Computed values

isolated slab with 6 metal-atom layers built from bulk P21/c HfO₂ in the (001) orientation, adsorbate density 1 HCl/26 Å² on each face | r2SCAN+rVV10 (remark: not checked against measurements) | surface excess stress parallel to the cell edge of length 5.09 Å (positive values indicate tension) 0.92 N/m | surface stress ⊥ 5.09 Å cell edge (+ tensile, − compressive) -1.52 N/m | absolute in-plane shear surface stress parallel to the 5.09 Å cell edge 2.06 N/m